When tetragonal Zn2Ir2CoFeNb2 (space group P-4m2) is calculated with DFT (r2SCAN), the mean atoms-in-molecules (AIM) basin volume for Nb is 12.7 Å3, the mean atoms-in-molecules (AIM) basin volume for Fe is 12.3 Å3, the mean atoms-in-molecules (AIM) basin volume for Co is 12.6 Å3, the mean atoms-in-molecules (AIM) basin volume for Ir is 20.5 Å3 and the mean atoms-in-molecules (AIM) basin volume for Zn is 11.4 Å3.
When tetragonal MnBa2S4 (space group I4/mmm) is calculated with r²SCAN+rVV10, the mean atoms-in-molecules (AIM) basin volume for Ba is 26.0 Å3, the mean atoms-in-molecules (AIM) basin volume for Mn is 9.3 Å3 and the mean atoms-in-molecules (AIM) basin volume for S is 27.7 Å3.